Computed values

| formula | symmetry | system | functional | mean E_surf [J m⁻²] | mean direction-averaged surface stress (tensile positive) [N/m] |
|---|---|---|---|---|---|
| Cd4Te3S(010) surface | Pmm2 | top layer CdS, then CdTe and, on the other side, top layer CdTe, then CdTe and CdTe | r²SCAN+rVV10 | 0.43 | 0.1 |